## Co2Ge (space group Pnma)
DFT-r2SCAN results
crystal density: 9.30 g/cc
signed distance to the hull of all other phases (positive above): 83 meV atom⁻¹
cohesive energy (E_coh): 4.43 eV atom⁻¹
density of states at the Fermi energy: 0.58 per eV per atom
lab value: Co2Ge (hexagonal, P63/mmc): density 8.91 g/cm³ (theoretical)

## ScTiO (space group P4/nmm)
DFT-r2SCAN results
crystal density: 4.51 g/cc
signed distance to the hull of all other phases (positive above): 29 meV atom⁻¹
cohesive energy (E_coh): 5.97 eV atom⁻¹
density of states at the Fermi energy: 0.61 per eV per atom

## Mg3MnTe4 (space group P-4m2)
DFT-r2SCAN results
crystal density: 3.99 g/cc
signed distance to the hull of all other phases (positive above): 3 meV atom⁻¹
cohesive energy (E_coh): 3.12 eV atom⁻¹

## Na2GaH5 (space group I41/amd)
DFT-r2SCAN results
crystal density: 1.72 g/cc
signed distance to the hull of all other phases (positive above): 29 meV atom⁻¹
cohesive energy (E_coh): 2.25 eV atom⁻¹

## CaCu5-type YFe5 (space group P6/mmm)
DFT-r2SCAN results
crystal density: 6.82 g/cc
signed distance to the hull of all other phases (positive above): 21 meV atom⁻¹
cohesive energy (E_coh): 4.57 eV atom⁻¹
density of states at the Fermi energy: 0.81 per eV per atom

## Sc4Co4Ge7 (space group I4/mmm)
DFT-r2SCAN results
crystal density: 6.78 g/cc
signed distance to the hull of all other phases (positive above): -9 meV atom⁻¹
cohesive energy (E_coh): 4.71 eV atom⁻¹
density of states at the Fermi energy: 0.51 per eV per atom

## ZrTi2N3 (space group Immm)
DFT-r2SCAN results
crystal density: 6.06 g/cc
signed distance to the hull of all other phases (positive above): 58 meV atom⁻¹
density of states at the Fermi energy: 0.40 per eV per atom

## Sr6Ni (space group Cmcm)
DFT-r2SCAN results
crystal density: 2.89 g/cc
cohesive energy (E_coh): 2.20 eV atom⁻¹
density of states at the Fermi energy: 0.46 per eV per atom

## ordered Hf0.25Ti0.75 (space group P63/mmc)
DFT-r2SCAN results
crystal density: 7.19 g/cc
signed distance to the hull of all other phases (positive above): 44 meV atom⁻¹
cohesive energy (E_coh): 5.07 eV atom⁻¹
density of states at the Fermi energy: 0.88 per eV per atom

## BaCdPF (space group P4/nmm)
DFT-r2SCAN results
crystal density: 5.53 g/cc
signed distance to the hull of all other phases (positive above): -8 meV atom⁻¹
cohesive energy (E_coh): 3.89 eV atom⁻¹

## ordered Sc0.25Al0.75N (space group Cm)
DFT-r2SCAN results
crystal density: 3.33 g/cc
signed distance to the hull of all other phases (positive above): 157 meV atom⁻¹
cohesive energy (E_coh): 5.86 eV atom⁻¹

## ErNbSi (space group I4/mmm)
DFT-r2SCAN results
crystal density: 7.92 g/cc
signed distance to the hull of all other phases (positive above): 36 meV atom⁻¹
density of states at the Fermi energy: 0.65 per eV per atom

## MnNi2 (space group Cmmm)
DFT-r2SCAN results
crystal density: 8.30 g/cc
signed distance to the hull of all other phases (positive above): 40 meV atom⁻¹
cohesive energy (E_coh): 4.36 eV atom⁻¹
density of states at the Fermi energy: 0.54 per eV per atom

## π-ErBO3
DFT-HSE06 results
crystal density: 7.10 g/cc
signed distance to the hull of all other phases (positive above): -71 meV atom⁻¹

## PbAl2O(BO3)2 (space group R32)
DFT-r2SCAN results
crystal density: 3.86 g/cc
signed distance to the hull of all other phases (positive above): 48 meV atom⁻¹
cohesive energy (E_coh): 6.19 eV atom⁻¹

## K3AlF6 (space group Fm-3m)
DFT-r2SCAN results
crystal density: 2.75 g/cc
signed distance to the hull of all other phases (positive above): 18 meV atom⁻¹
cohesive energy (E_coh): 4.56 eV atom⁻¹

## In5P3S3 (space group Cm)
r²SCAN+rVV10 results
crystal density: 4.44 g/cc
signed distance to the hull of all other phases (positive above): 44 meV atom⁻¹
cohesive energy (E_coh): 3.51 eV atom⁻¹

## Ru3Al2Si (space group Cmmm)
DFT-r2SCAN results
crystal density: 8.28 g/cc
signed distance to the hull of all other phases (positive above): -4 meV atom⁻¹
cohesive energy (E_coh): 5.88 eV atom⁻¹
density of states at the Fermi energy: 0.58 per eV per atom

## NaNpO4 (space group Cmmm)
DFT-r2SCAN results
crystal density: 6.30 g/cc
signed distance to the hull of all other phases (positive above): 68 meV atom⁻¹
cohesive energy (E_coh): 5.34 eV atom⁻¹

## Nb3Ge (space group P42/n), no spin
DFT-r2SCAN results
crystal density: 8.34 g/cc
cohesive energy (E_coh): 6.17 eV atom⁻¹
density of states at the Fermi energy: 0.602 per eV per atom
lab value: Nb3Ge (β-W type, Pm-3n): density 8.47 g/cm³ (X-ray density)

## powellite (CaMoO4)
r²SCAN+U results
crystal density: 4.27 g/cc
signed distance to the hull of all other phases (positive above): -185 meV atom⁻¹
lab value: density 4.255 g/cm³ (tetragonal 4/m, single crystal)

## Cu2SnSe2S (space group Cmc21)
DFT-r2SCAN results
crystal density: 5.44 g/cc
signed distance to the hull of all other phases (positive above): 41 meV atom⁻¹
cohesive energy (E_coh): 3.52 eV atom⁻¹
density of states at the Fermi energy: 0.01 per eV per atom

## perovskite KVF3 (space group Pm-3m)
r²SCAN+U results
crystal density: 3.45 g/cc
signed distance to the hull of all other phases (positive above): -22 meV atom⁻¹

## Co5Sn7 (space group I4mm)
DFT-r2SCAN results
crystal density: 8.80 g/cc
signed distance to the hull of all other phases (positive above): 80 meV atom⁻¹
cohesive energy (E_coh): 3.79 eV atom⁻¹
density of states at the Fermi energy: 0.41 per eV per atom

## antifluorite K2S
r²SCAN+rVV10 results
crystal density: 1.84 g/cc
signed distance to the hull of all other phases (positive above): -173 meV atom⁻¹
cohesive energy (E_coh): 2.91 eV atom⁻¹
lab value: density 1.74 g/cm³ (cubic, 298 K), cohesive energy 2.89 eV per atom (heats of formation)

## AgCuSe2 (space group C2/m)
r²SCAN+rVV10 results
crystal density: 6.86 g/cc
signed distance to the hull of all other phases (positive above): 12 meV atom⁻¹
cohesive energy (E_coh): 3.31 eV atom⁻¹
density of states at the Fermi energy: 0.28 per eV per atom

## Li2CaSiO4 (space group I-42m)
DFT-r2SCAN results
crystal density: 2.97 g/cc
signed distance to the hull of all other phases (positive above): -19 meV atom⁻¹

## TiNiGe (space group Pnma)
DFT-r2SCAN results
crystal density: 7.23 g/cc
signed distance to the hull of all other phases (positive above): 48 meV atom⁻¹
cohesive energy (E_coh): 5.11 eV atom⁻¹
density of states at the Fermi energy: 0.12 per eV per atom
lab value: density 7.11 g/cm³ (NiTiSi type, 293 K, X-ray density, X-ray diffraction)

## Ti2VO4 (space group C2221)
r²SCAN+U results
crystal density: 4.44 g/cc
signed distance to the hull of all other phases (positive above): 53 meV atom⁻¹

## Dy4CoAl (space group F-43m)
DFT-r2SCAN results
crystal density: 8.45 g/cc
signed distance to the hull of all other phases (positive above): -1 meV atom⁻¹
density of states at the Fermi energy: 0.56 per eV per atom

## Zr3Si2 (space group P4/mbm)
DFT-r2SCAN results
crystal density: 5.85 g/cc
signed distance to the hull of all other phases (positive above): -27 meV atom⁻¹
cohesive energy (E_coh): 6.21 eV atom⁻¹
density of states at the Fermi energy: 0.76 per eV per atom
lab value: density 5.9 g/cm³ (tetragonal, theoretical density)

## Bi4Si3O12 (space group I-43d)
r²SCAN+rVV10 results
crystal density: 6.87 g/cc
signed distance to the hull of all other phases (positive above): -18 meV atom⁻¹
cohesive energy (E_coh): 5.32 eV atom⁻¹
lab value: density 6750 kg/m³, or 6.75 g/cm³ (eulytite)